monoclinic Sr3Pt2O6 (C2/c), at 600 K / r2SCAN meta-GGA / lattice thermal conductivity along the a axis 2.9 W m⁻¹ K⁻¹ / κL along b 1.7 W m⁻¹ K⁻¹ / LTC along the c-axis 2.8 W m⁻¹ K⁻¹
Nb2PdSe2S4 (C2/m), at 600 K / r2SCAN+rVV10 / median speed of the phonons responsible for heat conduction along the hardest heat-flow direction 1.3 km/s / κ-weighted median phonon lifetime for transport along the least conductive direction 36 ps
CaZnSi2N4 (I-4) / r2SCAN meta-GGA (remark: signs depend on the cell's orientation) / piezoelectric stress constant (e14) 0.55 C/m2 / piezoelectric stress constant (e15) 0.46 C/m2 / piezoelectric stress constant (e31) 0.44 C/m2 / piezoelectric stress constant (e36) 1.04 C/m2
Ca5Ge3O11 (P-1), at 300 K / r2SCAN meta-GGA / κL ∥ a (within one 100 nm grain) 1.9 W m⁻¹ K⁻¹ / intragranular κ_lat along the b axis (grain size 100 nm) 1.9 W m⁻¹ K⁻¹ / lattice thermal conductivity κL of an individual 100 nm crystallite along the c axis 1.4 W m⁻¹ K⁻¹